Computed values

- amorphous Al2O3 with 7.2 F per nm², surface Al atom (bonded to 2 F and 2 O, and to N of the adsorbate; 0.8 Å below the adsorbate-free surface's top heavy atom) beside intact adsorbed SiMe2(NMe2)2, coverage 0.90 per nm²: PBEsol ΔSCF on r²SCAN+rVV10 geometries (remark: its lab check passed, but had no case like this; one small patch, and a learned potential made the glass; the surface is metastable, as it has a lower form; its calibration, in a metal, may not carry over) core-level Al 2p3/2 binding energy (from the vacuum level of the adsorbate-free surface, calibrated to one measured line) 80.93 eV